{"compound": "caesium silver indium chloride double perovskite", "space_group": "Fm3̄m", "method": "r2SCAN+rVV10", "net spin moment [Bohr magnetons per atom]": 0.0}
{"compound": "Pb4ZnF10", "space_group": "I4/mmm", "method": "r2SCAN", "net spin moment [Bohr magnetons per atom]": 0.0}
{"compound": "Cl₆CuNb", "space_group": "Cm", "method": "r2SCAN+rVV10", "net spin moment [Bohr magnetons per atom]": 0.0}
{"compound": "PtBi2", "space_group": "P-3m1", "method": "r2SCAN", "net spin moment [Bohr magnetons per atom]": 0.0}
{"compound": "double perovskite calcium magnesium tungstate", "method": "r2SCAN+rVV10", "net spin moment [Bohr magnetons per atom]": 0.0}
{"compound": "BiTa₉", "space_group": "Pmmn", "method": "r2SCAN+rVV10", "net spin moment [Bohr magnetons per atom]": 0.0}
{"compound": "Ca₃H₁₀K₂Na₂", "space_group": "I4/mmm", "method": "r2SCAN", "net spin moment [Bohr magnetons per atom]": 0.0}
{"compound": "CuPS₂Ta₂", "space_group": "P6₃mc", "method": "r2SCAN", "net spin moment [Bohr magnetons per atom]": 0.0}
{"compound": "ReSi (rhenium monosilicide)", "space_group": "P2₁3", "method": "r2SCAN", "net spin moment [Bohr magnetons per atom]": 0.0}
{"compound": "normal spinel magnesium aluminum oxide", "method": "r2SCAN+rVV10", "net spin moment [Bohr magnetons per atom]": 0.0}
{"compound": "CoSn-type PtTl", "method": "r2SCAN", "net spin moment [Bohr magnetons per atom]": 0.0}
{"compound": "Heusler FeRu₂Si", "method": "r2SCAN", "net spin moment [Bohr magnetons per atom]": 1.0}